loss of F⁻ from TiF₂(NH₂) on gas-phase electron attachment to leave neutral TiF(NH₂); r2SCAN-D4//ωB97X-D3(BJ) (remark: not checked against measurements); thermochemical threshold energy at 0 K: 3.31 eV
wurtzite-structure Al₀.₇₅Sc₀.₂₅N with 8.33% of its cation sites occupied by La, (0001) epitaxial film, biaxial strain of -2%, alloy modelled by one Al₃₂Sc₁₂La₄N₄₈ SQS, spatially uniform P reversal passing through hexagonal BN-like layers; r²SCAN (remark: the same calculation in r2SCAN+rVV10 missed its lab check; real films switch at far lower fields); intrinsic coercive field from the path's steepest slope (forward): 41.5 MV/cm; intrinsic coercive field from the path's steepest slope (backward): 41.3 MV/cm
C₂H₄(ads) on RuAl(100) with Al termination; rev-vdW-DF2; zero-point energy change on adsorption: 0.01 eV; net Bader charge on the adsorbate: -1.44 e; work function change on adsorption (one adsorbate per 1.07 nm²): 0.56 eV; highest harmonic wavenumber of the adsorbate: 2935 cm-1
one iridium atom on an unsupported, defect-free monolayer of InSe; rev-vdW-DF2 on r2SCAN+rVV10 geometries (remark: not checked against measurements); barrier to pass through the sheet from its deepest site: 1.81 eV
Mg:ZrO₂ in the antipolar Pbca phase, 3.12 cation% Mg, with compensating V_O on 1.56% of O sites, in-plane lattice fixed to the polar phase's (001) plane at -1% biaxial strain, most stable orientation of this phase, one Zr₃₁MgO₆₃ special quasirandom structure; LDA (remark: not checked against measurements); energy relative to the polar Pca21 film: -14.1 meV per formula unit
clean molybdenum (110) surface, full inhibitor layer of (dimethylamino)trimethylsilane (bound by SiMe3(NMe2) → SiC5H14N* + ½ H2), grafting density 2.0 molecules/nm², 1.54 nm² simulation cell; r2SCAN+rVV10; work function: 2.84 eV
V_O with 2 added F near the a-SiO₂/a-InGaZnO₄ interface, a-InGaZnO₄ side of interface 1, d = 0.8 Å; HSE06 (remark: one site in one model); net spin moment (charge state +2): 0.00 μB
bare Cu(111), dichlorobis(cyclopentadienyl)hafnium adsorbed on a full inhibitor layer of butanethiol (bound by BuSH → C4H9S* + ½ H2; 6.1 per nm²), 1.48 nm² cell; optB88-vdW//r2SCAN+rVV10 (remark: not checked against measurements); molecular adsorption energy (negative if bound): -0.65 eV
gas-phase SiFCl₂ fragmenting into SiCl₂ and atomic fluorine; PBE0-D3(BJ)//ωB97X-D3(BJ) (remark: not checked against measurements); bond dissociation energy at 0 K: 4.63 eV
4H-carborundum, N-for-C substitution (N_C), 4H, hexagonal carbon site, +1 charge state, electron-phonon scattering neglected, isotropic average; r2SCAN + T-matrix and Boltzmann transport (remark: this method missed its lab check on dopants that give free carriers; the defect's scattering is probably a little low); lattice thermal conductivity at 300 K (1e17 defects/cm³): 429 W/(m K); lattice thermal conductivity at 300 K (1e18 defects/cm³): 429 W/(m K); lattice thermal conductivity at 300 K (1e19 defects/cm³): 427 W/(m K); lattice thermal conductivity at 300 K (1e20 defects/cm³): 413 W/(m K); lattice thermal conductivity at 300 K (1e21 defects/cm³): 337 W/(m K)
amorphous HfO₂ (6.7 F nm⁻²), ligand transfer F* + NbCl5 → Cl* + NbFCl4, which hands Cl to a top Hf atom (originally bonded to 5 F and 1 O), A = 1.19 nm² per surface cell; HSE06-D3(BJ)//r2SCAN+rVV10 (remark: not checked against measurements; one patch of a glass that a learned potential made; the surface is metastable, as it has a lower form); adsorption energy before reaction (negative if bound): -1.79 eV; reaction energy (from the separated reactants to the adsorbed products, before desorption): -1.01 eV
bare wurtzite ZnO(10-10), O atom (in ClMoO2; bonded to Mo, and to Zn of the surface) of the adsorbed product of the step MoO2Cl2 → MoO2Cl* + Cl*, coverage 0.75 per nm²; r2SCAN on r2SCAN+rVV10 geometries (remark: the product may have lower forms); Bader charge of O (ground state): -0.91 e
aqueous half-reaction [Fe(C4H4O6)(H2O)4]⁺ + e⁻ ⇌ [Fe(C4H4O6)(H2O)3] + H2O, ligand, in any protonation state: L-tartrate; r2SCAN-D4/SMD//B3LYP-D4 with no outer waters and a literature proton hydration energy (remark: the same calculation in ωB97M-V/SMD missed its lab check; the method's mean absolute error on like measurements is 0.26 V); standard reduction potential vs SHE: 0.26 V
gaseous Ru(NH2)2, name: diamidoruthenium; ωB97M-V without VV10//ωB97X-D3(BJ) (remark: a ground state's spin is unsure); dipole moment: 0.97 D
V_O+2H complex in a-InGaZnO (In:Ga:Zn = 4:1:1), mean across sites; HISS (remark: a learned potential made the glass; not checked against measurements; in r2SCAN it would probably ionise first at some sites; a larger cell would probably lower r2SCAN's barrier at most sites); lowest single-hop barrier (charge 0, from two H on metals to H2): 1.64 eV
step Si₃H₈* + Br* → SiH₃SiH₂SiH₂* + HBr* on TaSi₂(101̄2) with Si termination; harmonic transition-state theory on r2SCAN+rVV10//rev-vdW-DF2 (remark: the same calculation in rev-vdW-DF2 missed its lab check on barriers); log10 of the forward rate constant in s⁻¹ (200 °C, per site at unit coverages): -3.6; log10 of the forward rate constant in s⁻¹ (300 °C, per site at unit coverages): -0.4; log10 of the forward rate constant in s⁻¹ (400 °C, per site at unit coverages): 1.8; log10 of the backward rate constant in s⁻¹ (300 °C, per site at unit coverages): 4.6
gas-phase reaction GaMe(NH2)2 → GaMe(NH2) + NH2; PBE0-D3(BJ) (remark: a structure keeps a stray imaginary mode); Ga-N distance to the leaving ligand in the reactant: 1.812 Å; total Wiberg-Mayer bond order to the leaving ligand: 0.98; relaxed force constant of the bond that breaks: 342 N/m; Bader charge on the leaving ligand in the reactant: -0.58 e; electronic dissociation energy to unrelaxed fragments: 389 kJ/mol
amorphous mixed oxide of indium, gallium and zinc in the atomic proportions 2:1:1, In atom (bonded to 6 O; 2.61 Å from the defect) at interstitial H (charge +1; as a hydroxyl; nearest metals Zn at 2.2 Å, Ga at 2.4 Å, Zn at 2.4 Å, In at 2.6 Å and In at 2.8 Å); r²SCAN (remark: not checked against measurements; a learned potential made the glass; without the cell's charged background, about 0.2 eV higher per unit of positive charge; with the core hole its sign may differ); initial-state In 1s binding-energy shift (relative to its element's mean in the defect-free film): -0.20 eV; initial-state In 1s binding-energy shift (relative to the same atom without the defect): 0.38 eV
the second intermediate in the aqueous cleavage of the In-O bond of In(OH)2(H2O)-OZn(OH)(H2O)2 (a cluster model of an oxide of In, Ga, Zn or Sn, such as IGZO or ITO) by HF with H3O⁺, 3 further explicit waters, etchant at 1 mol/L, its parts already together, a path on which the metal first binds the new group; at this point: with the bond whole and a new group other than water on the metal; ωB97M-V/SMD//B3LYP-D4; In-O Wiberg bond order (bond to the leaving group): 0.24; intrinsic atomic orbital charge on the central In: 1.64 e; intrinsic atomic orbital charge on the leaving O: -0.78 e; In-F Wiberg bond order (new bond): 0.46
rutile germanium(IV) oxide; r²SCAN; on-site force constant of O (softest direction): 7.6 eV/Å²; on-site force constant of O (intermediate direction): 22.4 eV/Å²; on-site force constant of O (stiffest direction): 30.5 eV/Å²
β-ZrF₄(100) with one added ZrF₄ unit, reaction Zr(CH3)* + F* + CH4(g) → Zr(CH3)2* + HF(g) at the added Zr atom (originally bonded to 6 F), A = 1.54 nm² per surface cell; HSE06-D3(BJ)//r2SCAN+rVV10 (remark: not checked against measurements); reaction energy of the ligand's uptake: 2.45 eV
OH-terminated amorphous Ta₂O₅ (4.7 OH nm⁻²), inhibitor layer of butylphosphonic acid (bound by BuPO3H2 + OH* → PC4H10O3* + H2O), slab cell with a surface area of 1.27 nm²; HSE06-D3(BJ)//r2SCAN+rVV10 (remark: r2SCAN+rVV10 missed its lab check on layers' densities and losses; one patch of a glass that a learned potential made; sensitive to the site; the slab has a lower form); reaction energy per added molecule (from 0 to 0.8 per nm²): -1.72 eV; reaction energy per added molecule (from 0.8 to 1.6 per nm²): -1.48 eV; reaction energy per added molecule (from 1.6 to 2.4 per nm²): -1.43 eV; reaction energy per added molecule (from 2.4 to 3.1 per nm²): -1.03 eV; reaction energy per added molecule (from 3.1 to 3.9 per nm²): -1.45 eV; reaction energy per added molecule (from 3.9 to 4.7 per nm²): -0.86 eV
diamond cubic Si [Fd-3m], Te on Si's site, charge +1, spin 1/2, about Td symmetry, nucleus: Te with 4 Si at 2.64 to 2.65 Å, part of the defect, 2.64 Å from the atom with the most spin; r2SCAN on HSE06 geometries (remark: probably depends on the cell's size; sensitive to the k-mesh); net spin on the atom (in its Voronoi cell): 0.009 electrons
reaction Rh(cod)* → Rh* + cod* on Rh(111), cod: 1,5-cyclooctadiene; rev-vdW-DF2 (remark: this method missed its lab check; a much lower path may exist; DFT didn't follow the whole path); activation barrier from the adsorbed reactant: 1.46 eV